According to HSE06, scandium indium selenide (ScInSe2) (R3m, No. 160) has a computed E_g (direct) of 1.829 eV.

At the HSE06 level, PbCdSeTe (P-4m2) (on the lattice of HgCdSeTe) shows a computed E_g (direct) of 0.939 eV.

According to LDA, CsHg2InTe4 (I222) has a computed E_g (direct) of 1.241 eV.

At the HSE06 level, ordered Mg0.5Zn0.5MoN2 (P-3m1, No. 164) shows a computed E_g (direct) of 2.604 eV.

At the HSE06 level, Ag5PO4F2 (Amm2, No. 38) (+1.5% uniaxial strain along [100]) shows a computed E_g (direct) of 1.986 eV, an E_strain of 0.667 meV per atom and a uniaxial stress σ (positive in tension) of 0.991 GPa.

At the HSE06+D3 level, Ga4Al4Se7S (P3m1) (at 3 GPa) shows a computed E_g (direct) of 2.122 eV.

At the DSH level, α-NbO2 (-0.5% biaxial strain in the (001) plane) shows a computed E_g (direct) of 1.696 eV.

According to GW (G0W0@r2SCAN), Pb3GeSe4 (I4/mmm, No. 139) (on the lattice of Pb3SnSe4) has a computed E_g (direct) of 0.824 eV and a median optical transition energy E_med of 2.945 eV.